Calculations on a neutral S antisite on the Pb site (SPb) in MgPb₂S₃ (Immm) (supercell size: 30 atoms, reference: pure elements) with r2SCAN+rVV10 yield a formation energy of 3.54 eV.
With r2SCAN+rVV10, we obtain for Au substituting for Pd (next to 2 Ga, 2 In and 7 Pd) in Pd8InGa2 (Immm) (1 in 24) a DOS within ~0.4 eV of E_F of 0.353 states/eV per atom.